Simulation summary

palladium ditelluride (space group #64)
functional: r2SCAN+rVV10
D(E<sub>F</sub>) with spin-orbit interaction: 0.46 per eV per atom

Cs₃RbK₂I₆ (space group C2/m)
functional: r2SCAN+rVV10
average Bader volume of Cs: 41.9 Å3
average Bader volume of Rb: 30.5 Å3
average Bader volume of K: 23.9 Å3
average Bader volume of I: 64.0 Å3

LuTa3O9 (space group P21/m)
functional: DFT (r2SCAN)
elastic constant C<sub>44</sub>: 58.7 GPa
elastic constant C<sub>55</sub>: 128 GPa
elastic constant C<sub>66</sub>: 65.8 GPa
elastic constant C<sub>15</sub>: -0.4 GPa
elastic constant C<sub>25</sub>: 14.5 GPa
elastic constant C<sub>35</sub>: -5.0 GPa

SrBiF5 (space group Pbcm)
functional: DFT (r2SCAN)
computed SOC-corrected minimum direct gap: 5.35 eV